Computed values

CsRbCa<sub>2</sub>As<sub>2</sub> (P4mm, No. 99) by PBEsol -> hole mass (harmonic mean over directions) 0.793 m_e, median energy of the optical transitions 3.663 eV
Ta<sub>2</sub>WRu<sub>9</sub> (P4/mmm, No. 123), neutral Ru vacancy (site 3 of 4), supercell of 48 atoms by r2SCAN -> density of states within about 0.4 eV of the Fermi level 1.003 states/eV per atom